Simulation summary

CH3 adsorbed on Ru(0001) precovered with 1.3 PhEt per nm², 1.59 nm² cell, PhEt: ethylbenzene; r²SCAN+rVV10//rev-vdW-DF2 (remark: the same calculation in rev-vdW-DF2 missed its lab check on clean surfaces; the clean surface's cell may differ in width); ΔE_ads relative to the clean surface (positive = weaker adsorption): 0.20 eV
gaseous IrCl(NH2), name: amidochloroiridium; binary-encounter-Bethe (BEB) theory on Hartree-Fock orbitals with an ωB97M-V threshold (remark: not checked against measurements; Hartree-Fock's electronic state may differ from DFT's; a ground state's spin is unsure); Maxwellian electron-impact ionization rate coefficient at Te = 2 eV: 3.8e-16 m³/s; Maxwellian electron-impact ionization rate coefficient at Te = 3 eV: 2.9e-15 m³/s; Maxwellian electron-impact ionization rate coefficient at Te = 5 eV: 1.7e-14 m³/s; Maxwellian electron-impact ionization rate coefficient at Te = 10 eV: 8.5e-14 m³/s
pseudomorphic Co on Al(110); RPBE (remark: the same calculation in r2SCAN+rVV10 missed its lab check on wetting; two layers have merged into one denser, buckled layer; includes a change of the substrate itself; a form with a torn or sheared substrate is lower); formation energy per atom of monolayer 3 relative to the unstrained bulk metal: -0.32 eV; energy to add 3 monolayers together from the unstrained bulk metal, per cell with one atom in each: 0.41 eV
reaction Ti(CH3)* → Ti* + CH3* on Si-terminated TiSi(210) (axes b < c < a); rev-vdW-DF2 (remark: this method puts whole depositions too far uphill); ΔrE for separately adsorbed species: 0.71 eV
LaF3(0001), ligand transfer F* + SiHCl(CH3)2 → Cl* + SiHF(CH3)2, which hands Cl to a top La atom (originally bonded to 9 F), 1.33 nm² surface cell; ωB97M-V//r²SCAN+rVV10 (remark: not checked against measurements); adsorption energy before reaction (negative if bound): -0.65 eV; reaction energy from the separated reactants to the separated products: -0.52 eV; energy of reaction from the isolated reactants to the adsorbed products, without desorption: -0.28 eV
amorphous HfO2 film surface with an areal OH density of 6.7/nm², reaction O-H* + Hf(NMe2)4 → O-Hf(NMe2)3* + HNMe2 (Hf(NMe2)4 = tetrakis(dimethylamido)hafnium) at a full inhibitor layer of chlorotrimethylsilane (bound by SiMe3Cl + H* → SiC3H9* + HCl; 2.5 per nm²), less one molecule per cell,, 1.19 nm² supercell; HSE06-D3(BJ)//r²SCAN+rVV10 (remark: not checked against measurements; one patch of a glass that a learned potential made); ΔE, separated reactants → adsorbed products: -1.73 eV; reaction energy from the separated reactants to the separated products: -1.64 eV
the gas-phase reaction HfCp2Cl2 + SiH(OSiH3)3 → Hf(Si(OSiH3)3)Cp2Cl + HCl, second reactant: a molecular model of a hydride; surface modeled: silica; PBE0-D3(BJ)//ωB97X-D3(BJ) (remark: not checked against measurements); heat of reaction ΔH at 298 K: 140.0 kJ mol⁻¹
NiCp2 adsorbed on α-cristobalite SiO2(101) with 4.9 single silanols per nm², molecular adsorption, coverage 0.61 nm⁻²; rev-vdW-DF2//r²SCAN+rVV10 (remark: the same calculation in r2SCAN+rVV10 missed its lab check); adsorption energy, defined as E(adsorbate/surface) − E(surface) − E(free adsorbate): -0.56 eV